Calculated properties

Crystal; Space group; Theory; Result
In4BAs5; R3m; r2SCAN+rVV10; formation enthalpy -0.1 eV per atom
SnSi6C; P-42m, #111; GFN1-xTB (tight binding); atomic volume 20 Å^3/atom